Crystal; Space group; Case; Functional; Remark; Result
wurtzite gallium nitride; No. 186; F interstitial defect neighboring a missing Ga atom (F_i–v_Ga), charge +1, spin 3/2, about C3v symmetry, nucleus: Ga with 4 N at 1.94 to 1.95 Å, 3.46 Å from the atom with the most spin, mean of 3 alike; HSE06; "a state with opposed spins is lower; the ground state is unsure"; "quadrupole coupling eQVzz/h of ⁶⁹Ga 2.66 MHz; field-gradient asymmetry η 0.17; net spin on the atom (in its Voronoi cell) -0.001 electrons; net p spin on the atom (in its PAW sphere) -0.001 electrons"
monoclinic gallium oxide; -; native Ga interstitial (Ga_i), charge +2, spin 1/2, about Cs symmetry, nucleus: Ga with 4 O at 1.86 to 2.00 Å and 1 Ga at 2.49 Å, part of the defect, 2.49 Å from the atom with the most spin; PBEsol on HSE06 geometries; this charge is never the stable one; "quadrupole coupling eQVzz/h of ⁶⁹Ga -22.7 MHz; net spin on the atom (in its Voronoi cell) 0.133 electrons"